- Fe6InGaB in P-6: LDA formation energy referenced to the P-62m phases of Fe6Ga2B and Fe6In2B 21.32 meV atom⁻¹